r²SCAN run on AlB3Sb2As2 (space group Cm) finished: wavenumber of the lowest-lying optical phonon at the Brillouin zone centre (negative if imaginary) = 53.15 cm⁻¹